DFT results

HSE06 on r2SCAN geometries run on amorphous In-Zn-O with In:Zn = 2:1, Zn atom (bonded to 4 O at 1.96 to 2.03 Å), non-defective cell, melt-quench realization 8 (remark: such values missed their lab check; a learned potential made the glass) finished: ⁶⁷Zn C_Q = 12.1 MHz
HSE06 on r2SCAN geometries run on amorphous Ga-Zn-O with Ga:Zn = 1:1, Zn atom (with a share of the trapped electrons; neighbours O at 1.98, 1.98 and 2.28 Å; nearest metal Ga at 2.38 Å; 2.39 Å from the defect) at interstitial H (charge -1; as a hydroxyl; nearest metals Ga at 2.3 Å, Zn at 2.4 Å, Zn at 2.6 Å, Zn at 2.7 Å and Zn at 2.9 Å) (remark: such values missed their lab check; a learned potential made the glass; metals trap two of the electrons) finished: ⁶⁷Zn C_Q = 27.9 MHz, EFG asymmetry parameter η = 0.69
LAK on r2SCAN geometries run on amorphous Ga-Zn oxide (Ga:Zn = 1:2), Zn atom (bonded to 4 O; 3.68 Å from the defect) at an O vacancy holding one H (charge -1; as H on metal; the missing O was bonded to 1 Ga and 2 Zn; nearest metals Zn at 1.3 Å, Zn at 2.0 Å, Ga at 2.7 Å, Ga at 3.2 Å and Ga at 3.4 Å) (remark: such values missed their lab check; a learned potential made the glass; metals trap two of the electrons, and in HSE06 such forms are almost never as stable as charge +1) finished: ⁶⁷Zn C_Q = 19.8 MHz
LAK on r2SCAN geometries run on amorphous Ga-Zn-O with Ga:Zn = 1:5, Zn atom (bonded to 4 O; 2.37 Å from the defect) at interstitial H (charge -1; as a hydroxyl; nearest metals Zn at 2.4 Å, Zn at 2.4 Å, Zn at 2.5 Å, Ga at 2.6 Å and Zn at 2.8 Å) (remark: such values missed their lab check; a learned potential made the glass; metals trap two of the electrons, and in HSE06 such forms are almost never as stable as charge +1) finished: ⁶⁷Zn C_Q = 30.5 MHz